Simulation summary

We ran DFT (r2SCAN) on tetragonal RuMg3Sc2 in P4/mmm, #123 and found that its C11 is 149 GPa, its C12 is 18.8 GPa, its C13 is 44.5 GPa, its C33 is 61.0 GPa, its C44 is 53.3 GPa and its C66 is 21.7 GPa.